Simulation summary

When NbW3 [Pm-3m] (on the lattice of NbIr3) is calculated with GGA-PBEsol, the mean density of states in a window of roughly ±0.2 eV centred on E_F is 1.234 states/eV per atom, the average Fermi velocity is 4.187 10⁵ m/s, the C12 is 595.8 GPa, the C44 is -212.8 GPa, the Drude plasma energy ħω_p averaged over directions is 8.431 eV and the product of resistivity and electron mean free path, averaged over directions is 4.029 10⁻¹⁶ Ω m².